DFT results

| compound | system | method | remark | vertical trap level E_T − E_V(Si) for charge +1 → 0 [eV] | Franck-Condon relaxation energy in charge state 0 after the vertical transition from +1 [eV] | vertical trap level E_T − E_V(Si) for charge 0 → +1 [eV] | Franck-Condon relaxation energy in charge state +1 after the vertical transition from 0 [eV] | mass-weighted displacement ΔQ between charge states +1 and 0 [amu^½ Å] |
|---|---|---|---|---|---|---|---|---|
| interstitial H near the interface of HfSiO4 on Si(001) | 7.9 Å into the Si from interface 2, the lower (001) face of Si against HfSiO4, bonded to 2 Si at charge +1, bonded to 1 Si at charge -1 | HSE06 hybrid DFT | one site in one model; a metastable level; this method missed its lab check | 0.92 | 0.09 | 0.76 | 0.08 | 1.4 |